Q: What does r²SCAN+rVV10 with HSE06 band edges give for phosphorus at the tellurium position (PTe) in α-diarsenic tritelluride (C2/m, no. 12) (Wyckoff letter i, multiplicity 4, first shell of 3 As, mean neighbour distance 2.80 Å, atoms exchanged with the pure elements) (remark: not checked against measurements)?
A: The defect formation energy at mid-gap is 0.68 eV and the energetically most favorable charge state, Fermi level halfway between VBM and CBM is -1 e.

Task: estimate the rev-vdW-DF2 with HSE06 band edges result for tantalum at the indium position (TaIn) in bixbyite diindium trioxide (24d site, coordinated by 6 O at 2.19 Å on average, elemental reservoirs) (remark: not checked against measurements).
Answer: defect formation energy at mid-gap -6.29 eV and energetically most favorable charge state, Fermi level halfway between VBM and CBM 2 e

Q: What does HSE give for a carbon interstitial defect (C(i)) in orthorhombic hafnium(IV) oxide (Pca2_1, no. 29) (using elemental reference phases for the atomic chemical potentials) (remark: a lower state may be missing; not checked against measurements)?
A: The defect formation energy at mid-gap is 5.69 eV, the energetically most favorable charge state, Fermi level halfway between VBM and CBM is 2 e, the formation energy at the VBM for charge state +4 is -5.64 eV, the formation energy at the VBM for charge state +2 is -0.38 eV, the formation energy at the VBM for charge state +1 is 2.92 eV and the formation energy at the VBM for charge state 0 is 6.33 eV.

Task: estimate the r²SCAN with HSE06 band edges result for a chromium interstitial defect (Cr(i)) in cubic boron nitride (F-43m, no. 216) (using elemental reference phases for the atomic chemical potentials) (remark: a lower state may be missing; not checked against measurements).
Answer: defect formation energy at mid-gap 13.33 eV and energetically most favorable charge state, Fermi level halfway between VBM and CBM 1 e

Q: What does HSE give for a hydrogen interstitial defect (H(i)) in B-diniobium pentoxide (using elemental reference phases for the atomic chemical potentials) (remark: a lower state may be missing; not checked against measurements)?
A: The defect formation energy at mid-gap is -1.24 eV, the energetically most favorable charge state, Fermi level halfway between VBM and CBM is 1 e, the formation energy at the VBM for charge state +1 is -3.33 eV and the formation energy at the VBM for charge state 0 is 0.33 eV.

Task: estimate the r²SCAN with HSE06 band edges result for sodium at the yttrium position (NaY) in YAG (yttrium aluminium garnet) (using elemental reference phases for the atomic chemical potentials) (remark: not checked against measurements).
Answer: defect formation energy at mid-gap 6.61 eV and energetically most favorable charge state, Fermi level halfway between VBM and CBM -2 e

Q: What does HSE give for sulfur on a lattice site (SGe) in diamond-cubic germanium (Fd-3m, no. 227) (using elemental reference phases for the atomic chemical potentials) (remark: an unsure finite-size correction; not checked against measurements)?
A: The defect formation energy at mid-gap is 1.54 eV, the energetically most favorable charge state, Fermi level halfway between VBM and CBM is 1 e, the formation energy at the VBM for charge state +2 is 0.98 eV, the formation energy at the VBM for charge state +1 is 1.16 eV and the formation energy at the VBM for charge state 0 is 1.67 eV.

Task: estimate the rev-vdW-DF2 with HSE06 band edges result for silicon at the indium position (SiIn) in hexagonal indium mononitride (using elemental reference phases for the atomic chemical potentials) (remark: an unsure finite-size correction; not checked against measurements).
Answer: defect formation energy at mid-gap -3.61 eV and energetically most favorable charge state, Fermi level halfway between VBM and CBM 1 e

Task: estimate the r²SCAN with HSE06 band edges result for platinum at the silicon position (PtSi) in tetragonal ordered Ge0.25Si0.75 (P-4m2, no. 115) (ordered alloy, host site 1c (4 × Si, ⟨d⟩ = 2.36 Å), μi = μi(pure element)) (remark: not checked against measurements).
Answer: defect formation energy at mid-gap 0.28 eV and energetically most favorable charge state, Fermi level halfway between VBM and CBM 0.00 e

Q: What does HSE give for chlorine at the oxygen position (ClO) in beta-gallium sesquioxide (Wyckoff letter i, multiplicity 4, first shell of 3 Ga, mean neighbour distance 1.91 Å, atoms exchanged with the pure elements) (remark: not checked against measurements)?
A: The defect formation energy at mid-gap is 1.73 eV, the energetically most favorable charge state, Fermi level halfway between VBM and CBM is 1 e and the formation energy at the VBM for charge state +1 is -0.38 eV.

Q: What does rev-vdW-DF2 with HSE06 band edges give for platinum at the carbon position (PtC) in 3C-carborundum (using elemental reference phases for the atomic chemical potentials) (remark: not converged with the cell's size; not checked against measurements)?
A: The defect formation energy at mid-gap is 3.02 eV and the energetically most favorable charge state, Fermi level halfway between VBM and CBM is 2 e.

Q: What does r²SCAN with HSE06 band edges give for interstitial Na in cubic Sc2O3 (Ia-3) (with the pure elements as reservoirs) (remark: a lower state may be missing; not checked against measurements)?
A: The defect formation energy at mid-gap is 0.97 eV and the energetically most favorable charge state, Fermi level halfway between VBM and CBM is 1 e.

Q: What does r²SCAN with HSE06 band edges give for a magnesium interstitial defect (Mg(i)) in B-ditantalum pentoxide (C2/c, no. 15) (using elemental reference phases for the atomic chemical potentials) (remark: a lower state may be missing; not checked against measurements)?
A: The defect formation energy at mid-gap is -4.54 eV and the energetically most favorable charge state, Fermi level halfway between VBM and CBM is 2 e.

Task: estimate the HSE result for phosphorus at the scandium position (PSc) in monoclinic ordered Sc0.125Al0.875N (Cm, no. 8) (atomically ordered alloy, each species in equilibrium with its pure elemental phase) (remark: a hybrid suits this metal reservoir poorly; not checked against measurements).
Answer: defect formation energy at mid-gap 2.32 eV, energetically most favorable charge state, Fermi level halfway between VBM and CBM 2 e, formation energy at the VBM for charge state +2 -3.06 eV and formation energy at the VBM for charge state 0 5.45 eV

Task: estimate the HSE result for Li on Zn's site in wurtzite ZnO (P63mc) (with the pure elements as reservoirs) (remark: a lower state may be missing; not checked against measurements).
Answer: defect formation energy at mid-gap 0.61 eV, energetically most favorable charge state, Fermi level halfway between VBM and CBM -1 e and formation energy at the VBM for charge state -1 1.88 eV

Q: What does HSE give for carbon at the selenium position (CSe) in gamma-indium(II) selenide (R3m, no. 160) (site 3a, first shell 3 × In at 2.65 Å on average, μi = μi(elemental)) (remark: not checked against measurements)?
A: The defect formation energy at mid-gap is 5.05 eV, the energetically most favorable charge state, Fermi level halfway between VBM and CBM is -1 e, the formation energy at the VBM for charge state 0 is 5.37 eV and the formation energy at the VBM for charge state -1 is 5.62 eV.

Task: estimate the r²SCAN with HSE06 band edges result for Ta on Zn's site in ZnInGaO4 (R3m) (with the pure elements as reservoirs) (remark: an unsure finite-size correction; not checked against measurements).
Answer: defect formation energy at mid-gap -5.76 eV and energetically most favorable charge state, Fermi level halfway between VBM and CBM 3 e

Q: What does HSE give for a tungsten interstitial defect (W(i)) in zinc blende Ge0.5Si0.5 (using elemental reference phases for the atomic chemical potentials) (remark: a lower state may be missing; a hybrid suits this metal reservoir poorly; not checked against measurements)?
A: The defect formation energy at mid-gap is 3.99 eV, the energetically most favorable charge state, Fermi level halfway between VBM and CBM is 0.00 e, the formation energy at the VBM for charge state +1 is 3.68 eV and the formation energy at the VBM for charge state 0 is 3.99 eV.

Task: estimate the r²SCAN with HSE06 band edges result for tin at the yttrium position (SnY) in monoclinic YAl3N4 (Cm, no. 8) (atomically ordered alloy, each species in equilibrium with its pure elemental phase) (remark: not checked against measurements).
Answer: defect formation energy at mid-gap 2.10 eV and energetically most favorable charge state, Fermi level halfway between VBM and CBM 1 e

Q: What does rev-vdW-DF2 with HSE06 band edges give for a copper interstitial defect (Cu(i)) in ferroelectric lithium metaniobate (using elemental reference phases for the atomic chemical potentials) (remark: a lower state may be missing; the guest may have taken a host atom's site; not checked against measurements)?
A: The defect formation energy at mid-gap is 1.04 eV and the energetically most favorable charge state, Fermi level halfway between VBM and CBM is 2 e.

Q: What does HSE give for a ruthenium interstitial defect (Ru(i)) in zinc blende gallium monoarsenide (F-43m, no. 216) (using elemental reference phases for the atomic chemical potentials) (remark: a lower state may be missing; a hybrid suits this metal reservoir poorly; not checked against measurements)?
A: The defect formation energy at mid-gap is 2.50 eV, the energetically most favorable charge state, Fermi level halfway between VBM and CBM is 0.00 e, the formation energy at the VBM for charge state +2 is 1.73 eV, the formation energy at the VBM for charge state +1 is 1.92 eV and the formation energy at the VBM for charge state 0 is 2.50 eV.

Task: estimate the HSE result for Gd on Zr's site in HfZrO4 (P21) (an ordered alloy, with the pure elements as reservoirs) (remark: a hybrid suits this metal reservoir poorly; the guest's 4f shell is frozen; not checked against measurements).
Answer: defect formation energy at mid-gap 0.98 eV, energetically most favorable charge state, Fermi level halfway between VBM and CBM -1 e, formation energy at the VBM for charge state +1 2.25 eV and formation energy at the VBM for charge state -1 3.86 eV

Task: estimate the r²SCAN with HSE06 band edges result for chromium at the silicon position (CrSi) in β-trisilicon tetranitride (using elemental reference phases for the atomic chemical potentials) (remark: not checked against measurements).
Answer: defect formation energy at mid-gap 2.85 eV and energetically most favorable charge state, Fermi level halfway between VBM and CBM 0.00 e

Task: estimate the r²SCAN with HSE06 band edges result for magnesium at the aluminum position (MgAl) in wurtzite aluminium nitride (P6_3mc, no. 186) (using elemental reference phases for the atomic chemical potentials) (remark: not checked against measurements).
Answer: defect formation energy at mid-gap 1.82 eV and energetically most favorable charge state, Fermi level halfway between VBM and CBM -1 e